Simulation summary

Formula  Symmetry  Functional  Remark  Energy of formation [eV per atom]
Pd3Ni3GeSi2  P-6  DFT (LDA)  doubtful: it includes the strain energy of another functional's geometry  -0.60